Computed values

## Si (Fd-3m), ordered alloy with Te on 1 of 16 Si sites, neutral Si15Te cell of symmetry F-43m, in shear on (111) along [11-2], other stresses relaxed
DFT (r2SCAN) results
ε⊥ (normal to the slip plane) at shear strain γ = 38.5%: -0.4 %
ε⊥ (normal to the slip plane) at shear strain γ = 42%: -1.0 %
ε⊥ (normal to the slip plane) at shear strain γ = 45.5%: -1.7 %